First-principles data

a-InZnO (In:Zn = 1:3), Zn atom (bonded to 4 O; 2.88 Å from the defect) at interstitial H (charge -1; as a hydroxyl; nearest metals Zn at 2.4 Å, Zn at 2.4 Å, Zn at 2.7 Å, Zn at 2.8 Å and Zn at 2.9 Å) by HSE06 on r2SCAN geometries (remark: such values missed their lab check; a learned potential made the glass; it may ionize in a larger cell; metals trap two of the electrons, and in HSE06 such forms are almost never as stable as charge +1; includes a lasting rearrangement of the glass; the sign means little, as η is near 1) → electric quadrupole interaction constant C_Q(⁶⁷Zn) -16.1 MHz
a-InZnO (In:Zn = 1:2), Zn atom (bonded to 4 O; 3.60 Å from the defect) at an O vacancy (charge +2; the missing O was bonded to 2 In and 2 Zn; nearest metals Zn at 2.2 Å, In at 2.5 Å, Zn at 2.6 Å, In at 2.6 Å and Zn at 3.3 Å) by LAK on r2SCAN geometries (remark: such values missed their lab check; a learned potential made the glass) → electric quadrupole interaction constant C_Q(⁶⁷Zn) 26.2 MHz
amorphous phase of In-Ga-Zn-O with 1:1:4 cation stoichiometry, Zn atom (bonded to 4 O at 1.92 to 2.14 Å), defect-free, melt-quenched sample 6 by LAK on r2SCAN geometries (remark: such values missed their lab check; a learned potential made the glass) → electric quadrupole interaction constant C_Q(⁶⁷Zn) 22.0 MHz
a-GaZnO (Ga:Zn = 1:5), Zn atom (bonded to 4 O; 2.80 Å from the defect) at interstitial H (charge -1; as a hydroxyl; nearest metals Ga at 2.4 Å, Zn at 2.4 Å, Zn at 2.8 Å, Zn at 3.0 Å and Zn at 3.1 Å) by LAK on r2SCAN geometries (remark: such values missed their lab check; a learned potential made the glass; metals trap two of the electrons, and in HSE06 such forms are almost never as stable as charge +1; includes a lasting rearrangement of the glass) → electric quadrupole interaction constant C_Q(⁶⁷Zn) 9.0 MHz
a-InZnO (In:Zn = 1:1), Zn atom (bonded to 4 O; to 5 O without the defect; 2.55 Å from the defect) at an O vacancy (charge 0; the missing O was bonded to 2 In and 2 Zn; nearest metals In at 1.7 Å, In at 2.0 Å, Zn at 2.1 Å, Zn at 2.5 Å and In at 3.6 Å) by LAK on r2SCAN geometries (remark: such values missed their lab check; a learned potential made the glass) → electric quadrupole interaction constant C_Q(⁶⁷Zn) 18.9 MHz
a-InZnO (In:Zn = 1:5), Zn atom (neighbours O at 1.89 and 1.98 Å; H at 1.66 and 1.80 Å; nearest metal Zn at 2.72 Å; 1.66 Å from the defect) at an O vacancy holding two H (charge 0; as two H on metals; the missing O was bonded to 4 Zn; nearest metals Zn at 1.7 Å, Zn at 2.0 Å, Zn at 2.1 Å, Zn at 2.6 Å and In at 3.1 Å) by r²SCAN (remark: such values missed their lab check; a learned potential made the glass) → electric quadrupole interaction constant C_Q(⁶⁷Zn) -26.9 MHz, asymmetry parameter of the nuclear quadrupole interaction 0.88
amorphous phase of In-Ga-Zn-O with 1:3:2 cation stoichiometry, Zn atom (bonded to 4 O; 3.17 Å from the defect) at an O vacancy (charge 0; the missing O was bonded to 1 Ga and 3 Zn; nearest metals Zn at 1.2 Å, Ga at 1.4 Å, Zn at 3.0 Å, Zn at 3.2 Å and Ga at 3.2 Å) by r²SCAN (remark: such values missed their lab check; a learned potential made the glass; includes a lasting rearrangement of the glass) → electric quadrupole interaction constant C_Q(⁶⁷Zn) 22.8 MHz, asymmetry parameter of the nuclear quadrupole interaction 0.49
amorphous Ga-Zn oxide (Ga:Zn = 5:1), Zn atom (bonded to 4 O; to 6 O without the defect; 2.60 Å from the defect) at an O vacancy (charge 0; the missing O was bonded to 3 Ga and 1 Zn; nearest metals Ga at 1.4 Å, Ga at 1.8 Å, Zn at 2.6 Å, Ga at 2.8 Å and Ga at 3.5 Å) by r²SCAN (remark: such values missed their lab check; a learned potential made the glass; includes a lasting rearrangement of the glass) → electric quadrupole interaction constant C_Q(⁶⁷Zn) 13.8 MHz, asymmetry parameter of the nuclear quadrupole interaction 0.25
amorphous Ga-Zn oxide (Ga:Zn = 2:1), Zn atom (bonded to 4 O at 1.92 to 2.09 Å), defect-free, quenched sample 8 by LAK on r2SCAN geometries (remark: such values missed their lab check; a learned potential made the glass) → electric quadrupole interaction constant C_Q(⁶⁷Zn) 22.6 MHz
amorphous Ga-Zn oxide (Ga:Zn = 1:1), Zn atom (bonded to 4 O; 2.64 Å from the defect) at interstitial H (charge -1; as a hydroxyl; nearest metals Zn at 2.3 Å, Zn at 2.5 Å, Zn at 2.6 Å, Zn at 2.6 Å and Ga at 2.8 Å) by LAK on r2SCAN geometries (remark: such values missed their lab check; a learned potential made the glass; metals trap two of the electrons) → electric quadrupole interaction constant C_Q(⁶⁷Zn) 31.1 MHz
amorphous phase of In-Ga-Zn-O with 5:1:6 cation stoichiometry, Zn atom (bonded to 4 O; to 5 O without the defect; 3.08 Å from the defect) at an O vacancy holding two H (charge +2; as one H on metal and a hydroxyl; the missing O was bonded to 4 Zn; nearest metals Zn at 1.9 Å, Zn at 1.9 Å, Zn at 2.0 Å, Zn at 2.0 Å and Ga at 3.6 Å) by LAK on r2SCAN geometries (remark: such values missed their lab check; a learned potential made the glass) → electric quadrupole interaction constant C_Q(⁶⁷Zn) 33.4 MHz
amorphous phase of In-Ga-Zn-O with 2:1:3 cation stoichiometry, Zn atom (bonded to 4 O; to 5 O without the defect; 2.85 Å from the defect) at an O vacancy holding two H (charge 0; as two H on metals; the missing O was bonded to 2 In and 2 Zn; nearest metals In at 2.2 Å, In at 2.2 Å, Zn at 2.4 Å, Zn at 3.1 Å and Zn at 3.1 Å) by HSE06 on r2SCAN geometries (remark: such values missed their lab check; a learned potential made the glass) → electric quadrupole interaction constant C_Q(⁶⁷Zn) -17.8 MHz
amorphous In-Ga-Zn oxide (In:Ga:Zn = 1:3:6), Zn atom (bonded to 4 O; 2.52 Å from the defect) at interstitial H (charge +1; as a hydroxyl; nearest metals Zn at 2.5 Å, Ga at 2.7 Å, In at 2.8 Å, Zn at 3.0 Å and Zn at 3.1 Å) by r²SCAN (remark: such values missed their lab check; a learned potential made the glass) → electric quadrupole interaction constant C_Q(⁶⁷Zn) -22.7 MHz, asymmetry parameter of the nuclear quadrupole interaction 0.67
amorphous phase of In-Ga-Zn-O with 2:3:1 cation stoichiometry, Zn atom (bonded to 4 O; 3.47 Å from the defect) at an O vacancy holding one H (charge +1; as H on metal; the missing O was bonded to 2 In and 2 Ga; nearest metals Ga at 1.9 Å, Ga at 2.2 Å, In at 2.4 Å, In at 2.4 Å and Zn at 3.5 Å) by LAK on r2SCAN geometries (remark: such values missed their lab check; a learned potential made the glass) → electric quadrupole interaction constant C_Q(⁶⁷Zn) 26.5 MHz
low-density a-InGaZnO4 model with ρ = 5.24 g·cm⁻³, Zn atom (bonded to 3 O; 2.48 Å from the defect) at interstitial H (charge +1; as a hydroxyl; nearest metals Zn at 2.5 Å, Zn at 2.6 Å, Ga at 3.3 Å, Zn at 3.4 Å and In at 3.4 Å) by LAK on r2SCAN geometries (remark: such values missed their lab check; a learned potential made the glass; includes a lasting rearrangement of the glass) → electric quadrupole interaction constant C_Q(⁶⁷Zn) 55.9 MHz
amorphous phase of In-Ga-Zn-O with 2:1:2 cation stoichiometry, Zn atom (bonded to 5 O; 3.93 Å from the defect) at interstitial H (charge -1; as H on metal; nearest metals Zn at 1.6 Å, In at 2.1 Å, In at 2.6 Å, In at 3.0 Å and In at 3.4 Å) by LAK on r2SCAN geometries (remark: such values missed their lab check; a learned potential made the glass; usually not the lowest form at this charge) → electric quadrupole interaction constant C_Q(⁶⁷Zn) -25.4 MHz
amorphous Ga-Zn oxide (Ga:Zn = 1:2), Zn atom (bonded to 4 O; 3.87 Å from the defect) at interstitial H (charge -1; as a hydroxyl; nearest metals Zn at 2.4 Å, Zn at 2.5 Å, Zn at 2.6 Å, Zn at 2.6 Å and Ga at 3.2 Å) by r²SCAN (remark: such values missed their lab check; a learned potential made the glass; metals trap two of the electrons, and in HSE06 such forms are almost never as stable as charge +1; includes a lasting rearrangement of the glass) → electric quadrupole interaction constant C_Q(⁶⁷Zn) 27.6 MHz, asymmetry parameter of the nuclear quadrupole interaction 0.23
a-InZnO (In:Zn = 2:1), Zn atom (bonded to 4 O; 3.51 Å from the defect) at an O vacancy holding one H (charge -1; as H on metal; the missing O was bonded to 2 In and 2 Zn; nearest metals Zn at 1.8 Å, In at 1.8 Å, Zn at 2.3 Å, In at 2.3 Å and Zn at 3.3 Å) by r²SCAN (remark: such values missed their lab check; a learned potential made the glass; the structure isn't a minimum in HSE06; it may ionize in a larger cell; metals trap two of the electrons, and in HSE06 such forms are almost never as stable as charge +1) → electric quadrupole interaction constant C_Q(⁶⁷Zn) 38.4 MHz, asymmetry parameter of the nuclear quadrupole interaction 0.33
amorphous phase of In-Ga-Zn-O with 1:1:2 cation stoichiometry, Zn atom (bonded to 4 O at 1.89 to 2.06 Å), defect-free, melt-quenched sample 8 by r2SCAN with semicore states (remark: such values missed their lab check; a learned potential made the glass) → electric quadrupole interaction constant C_Q(⁶⁷Zn) 27.0 MHz
amorphous phase of In-Ga-Zn-O with 1:2:1 cation stoichiometry, Zn atom (bonded to 4 O; 3.30 Å from the defect) at an O vacancy (charge +2; the missing O was bonded to 2 Ga and 1 Zn; nearest metals Ga at 1.9 Å, Zn at 2.3 Å, Ga at 2.6 Å, Zn at 3.2 Å and Zn at 3.2 Å) by r²SCAN (remark: such values missed their lab check; a learned potential made the glass) → electric quadrupole interaction constant C_Q(⁶⁷Zn) -8.4 MHz, asymmetry parameter of the nuclear quadrupole interaction 0.51
a-InZnO (In:Zn = 5:1), Zn atom (bonded to 4 O; 2.80 Å from the defect) at interstitial H (charge +1; as a hydroxyl; nearest metals Zn at 2.4 Å, In at 2.6 Å, In at 2.7 Å, In at 2.8 Å and Zn at 2.8 Å) by r²SCAN (remark: such values missed their lab check; a learned potential made the glass) → electric quadrupole interaction constant C_Q(⁶⁷Zn) -21.6 MHz, asymmetry parameter of the nuclear quadrupole interaction 0.65
amorphous phase of In-Ga-Zn-O with 3:1:2 cation stoichiometry, Zn atom (bonded to 5 O; 3.29 Å from the defect) at interstitial H (charge -1; as a hydroxyl; nearest metals In at 2.5 Å, In at 2.6 Å, Zn at 2.6 Å, Zn at 2.7 Å and Zn at 2.7 Å) by LAK on r2SCAN geometries (remark: such values missed their lab check; a learned potential made the glass; metals trap two of the electrons, and in HSE06 such forms are almost never as stable as charge +1; includes a lasting rearrangement of the glass) → electric quadrupole interaction constant C_Q(⁶⁷Zn) 24.6 MHz